DFT results

Task: estimate the DFT-r2SCAN result for SrS3O10 [P21/c].
Answer: VB1–VB2 splitting 0.00 eV

Q: What does r2SCAN+rVV10 give for La6RuBr10 [P-1]?
A: The VB1–VB2 splitting is 0.11 eV.

Q: What does r2SCAN+rVV10 give for HgCd2Te3 [Cc]?
A: The VB1–VB2 splitting is 0.00 eV.

Q: What does DFT-r2SCAN give for Na4LiBiO5 [C2/m]?
A: The VB1–VB2 splitting is 0.03 eV.

Task: estimate the r2SCAN+rVV10 result for K2PdSb2 [Cmcm].
Answer: VB1–VB2 splitting 0.00 eV

Task: estimate the r2SCAN+rVV10 result for C22H27Cl2NSn [C2].
Answer: VB1–VB2 splitting 0.00 eV

Task: estimate the DFT-r2SCAN result for HgZn(SCN)4 [I-4].
Answer: VB1–VB2 splitting 0.11 eV

Q: What does r2SCAN+rVV10 give for C21H15FO2S [P21]?
A: The VB1–VB2 splitting is 0.07 eV.

Q: What does r2SCAN+rVV10 give for C26H20N6O12 [P-1]?
A: The VB1–VB2 splitting is 0.03 eV.

Task: estimate the r2SCAN+rVV10 result for NaCuZrTe3 [Pnma].
Answer: VB1–VB2 splitting 0.00 eV

Q: What does DFT-r2SCAN give for Cs3BiPa2O9 [P-3m1]?
A: The VB1–VB2 splitting is 0.00 eV.

Q: What does DFT-r2SCAN give for Cs2UO2F4 [C2/m]?
A: The VB1–VB2 splitting is 0.85 eV.

Q: What does r2SCAN+rVV10 give for NaPb2ScCl8 [P2/m]?
A: The VB1–VB2 splitting is 0.09 eV.

Q: What does DFT-r2SCAN give for YAg3Sc2S6 [C2/m]?
A: The VB1–VB2 splitting is 0.26 eV.

Task: estimate the r2SCAN+U result for La2CoInO6 [P21/c].
Answer: VB1–VB2 splitting 0.00 eV

Task: estimate the r2SCAN+rVV10 result for SrV2F12 [P-4m2].
Answer: VB1–VB2 splitting 0.00 eV